Computed values

Compound; Symmetry; Case; Functional; Remark; Result
4H-SiC; P63mc; Al on C's site, 4H polytype, hexagonal (h) C site, charge +1, 2 unpaired electrons, no free-carrier scattering, 1e20 defects/cm³; PBEsol (partly with r2SCAN force constants) + T-matrix and Boltzmann transport; "the same calculation in r2SCAN missed its lab check on dopants that give free carriers; the defect's scattering is probably a little low; leaves out scattering by the defect's spin or reorientation; from a small supercell, whose images affect the defect strongly; sensitive to a small gap between the defect's levels"; "mean phonon scattering rate at 2 THz due solely to defect-induced IFC changes 1.3 ns⁻¹; mean phonon scattering rate at 3 THz due solely to defect-induced IFC changes 8.0 ns⁻¹; mean phonon scattering rate at 4 THz due solely to defect-induced IFC changes 42 ns⁻¹; mean phonon scattering rate at 6 THz due solely to defect-induced IFC changes 250 ns⁻¹; mean phonon scattering rate at 8 THz due solely to defect-induced IFC changes 220 ns⁻¹; mean phonon scattering rate at 12 THz due solely to defect-induced IFC changes 130 ns⁻¹"
monoclinic gallium(III) oxide; -; La_{Ga}, octahedral Ga position, charge q = 0, defect density 1e20 cm⁻³; PBEsol (partly with r2SCAN force constants) + T-matrix and Boltzmann transport; the same calculation in r2SCAN missed its lab check; "mean phonon scattering rate at 1.5 THz due solely to defect-induced IFC changes 120 ns⁻¹; mean phonon scattering rate at 2 THz due solely to defect-induced IFC changes 40 ns⁻¹; mean phonon scattering rate at 3 THz due solely to defect-induced IFC changes 70 ns⁻¹; mean phonon scattering rate at 4 THz due solely to defect-induced IFC changes 85 ns⁻¹; mean phonon scattering rate at 6 THz due solely to defect-induced IFC changes 75 ns⁻¹"
bixbyite In2O3; Ia-3; Pd on In's site, S6-symmetric In site, charge +1, no free-carrier scattering, 1e20 defects/cm³; HSE06 (partly with r2SCAN force constants) + T-matrix and Boltzmann transport; "the same calculation in r2SCAN missed its lab check on dopants that give free carriers; the defect's scattering is probably a little low"; "mean phonon scattering rate at 0.5 THz due solely to defect-induced IFC changes 0.015 ns⁻¹; mean phonon scattering rate at 1 THz due solely to defect-induced IFC changes 0.21 ns⁻¹; mean phonon scattering rate at 1.5 THz due solely to defect-induced IFC changes 0.93 ns⁻¹; mean phonon scattering rate at 2 THz due solely to defect-induced IFC changes 2.8 ns⁻¹; mean phonon scattering rate at 3 THz due solely to defect-induced IFC changes 20 ns⁻¹; mean phonon scattering rate at 4 THz due solely to defect-induced IFC changes 35 ns⁻¹"
cubic diamond (carbon); -; Ge_{C}, neutral, defect concentration 1 × 10²⁰ cm⁻³; HSE06 (partly with r2SCAN force constants) + T-matrix and Boltzmann transport; the same calculation in r2SCAN missed its lab check; "mean phonon scattering rate at 4 THz due solely to defect-induced IFC changes 0.071 ns⁻¹; mean phonon scattering rate at 6 THz due solely to defect-induced IFC changes 0.37 ns⁻¹; mean phonon scattering rate at 8 THz due solely to defect-induced IFC changes 1.3 ns⁻¹; mean phonon scattering rate at 12 THz due solely to defect-induced IFC changes 9.2 ns⁻¹; mean phonon scattering rate at 16 THz due solely to defect-induced IFC changes 71 ns⁻¹; mean phonon scattering rate at 24 THz due solely to defect-induced IFC changes 73 ns⁻¹"
rock-salt magnesium oxide; -; C_{O}, 1×10²⁰ cm⁻³ defects in the +4 charge state, C displaced on relaxation into an interstitial–vacancy-like pair, without phonon–carrier scattering; r2SCAN + T-matrix and Boltzmann transport; "this method missed its lab check on dopants that give free carriers; the defect's scattering is probably a little low"; "mean phonon scattering rate at 2 THz due solely to defect-induced IFC changes 12 ns⁻¹; mean phonon scattering rate at 3 THz due solely to defect-induced IFC changes 52 ns⁻¹; mean phonon scattering rate at 4 THz due solely to defect-induced IFC changes 180 ns⁻¹; mean phonon scattering rate at 6 THz due solely to defect-induced IFC changes 240 ns⁻¹; mean phonon scattering rate at 8 THz due solely to defect-induced IFC changes 320 ns⁻¹; mean phonon scattering rate at 12 THz due solely to defect-induced IFC changes 330 ns⁻¹"
c-boron nitride; -; Cl_{N}, [defect] = 1×10²⁰ cm⁻³, q = +2, ignoring scattering from mobile carriers; PBEsol (partly with r2SCAN force constants) + T-matrix and Boltzmann transport; "the same calculation in r2SCAN missed its lab check on dopants that give free carriers; the defect's scattering is probably a little low; from a small supercell, whose images affect the defect strongly"; "mean phonon scattering rate at 3 THz due solely to defect-induced IFC changes 0.040 ns⁻¹; mean phonon scattering rate at 4 THz due solely to defect-induced IFC changes 0.13 ns⁻¹; mean phonon scattering rate at 6 THz due solely to defect-induced IFC changes 0.76 ns⁻¹; mean phonon scattering rate at 8 THz due solely to defect-induced IFC changes 2.7 ns⁻¹; mean phonon scattering rate at 12 THz due solely to defect-induced IFC changes 21 ns⁻¹; mean phonon scattering rate at 16 THz due solely to defect-induced IFC changes 74 ns⁻¹"
wurtzite gallium nitride; -; Ni_{i}, defect density 1e20 cm-3, +2 charge state, 2 unpaired spins, electron-phonon scattering not included; PBEsol (partly with r2SCAN force constants) + T-matrix and Boltzmann transport; "the same calculation in r2SCAN missed its lab check on dopants that give free carriers; the defect's scattering is probably a little low; leaves out scattering by the defect's spin or reorientation"; "mean phonon scattering rate at 1 THz due solely to defect-induced IFC changes 0.043 ns⁻¹; mean phonon scattering rate at 1.5 THz due solely to defect-induced IFC changes 0.28 ns⁻¹; mean phonon scattering rate at 2 THz due solely to defect-induced IFC changes 1.2 ns⁻¹; mean phonon scattering rate at 3 THz due solely to defect-induced IFC changes 20 ns⁻¹; mean phonon scattering rate at 4 THz due solely to defect-induced IFC changes 120 ns⁻¹; mean phonon scattering rate at 6 THz due solely to defect-induced IFC changes 93 ns⁻¹"
zinc-blende gallium arsenide; -; Ta_{Ga}, charge state 0, 2 unpaired spins, defect concentration 1e20 cm⁻³; PBEsol (partly with r2SCAN force constants) + T-matrix and Boltzmann transport; "the same calculation in r2SCAN missed its lab check; leaves out scattering by the defect's spin or reorientation; from a small supercell, whose images affect the defect strongly"; "mean phonon scattering rate at 0.5 THz due solely to defect-induced IFC changes 0.042 ns⁻¹; mean phonon scattering rate at 1 THz due solely to defect-induced IFC changes 0.94 ns⁻¹; mean phonon scattering rate at 1.5 THz due solely to defect-induced IFC changes 11 ns⁻¹; mean phonon scattering rate at 2 THz due solely to defect-induced IFC changes 48 ns⁻¹; mean phonon scattering rate at 3 THz due solely to defect-induced IFC changes 33 ns⁻¹; mean phonon scattering rate at 4 THz due solely to defect-induced IFC changes 4.4 ns⁻¹"
alpha-Al2O3; R-3c; interstitial P, charge +3, no free-carrier scattering, 1e20 defects/cm³; PBEsol (partly with r2SCAN force constants) + T-matrix and Boltzmann transport; "the same calculation in r2SCAN missed its lab check on dopants that give free carriers; the defect's scattering is probably a little low"; "mean phonon scattering rate at 2 THz due solely to defect-induced IFC changes 1.6 ns⁻¹; mean phonon scattering rate at 3 THz due solely to defect-induced IFC changes 9.3 ns⁻¹; mean phonon scattering rate at 4 THz due solely to defect-induced IFC changes 41 ns⁻¹; mean phonon scattering rate at 6 THz due solely to defect-induced IFC changes 350 ns⁻¹; mean phonon scattering rate at 8 THz due solely to defect-induced IFC changes 300 ns⁻¹; mean phonon scattering rate at 12 THz due solely to defect-induced IFC changes 280 ns⁻¹"
wurtzite ZnO; P63mc; Cd on Zn's site, neutral, 1e20 defects/cm³; r2SCAN + T-matrix and Boltzmann transport; this method missed its lab check; "mean phonon scattering rate at 1.5 THz due solely to defect-induced IFC changes 1.5 ns⁻¹; mean phonon scattering rate at 2 THz due solely to defect-induced IFC changes 8.4 ns⁻¹; mean phonon scattering rate at 3 THz due solely to defect-induced IFC changes 29 ns⁻¹; mean phonon scattering rate at 4 THz due solely to defect-induced IFC changes 16 ns⁻¹"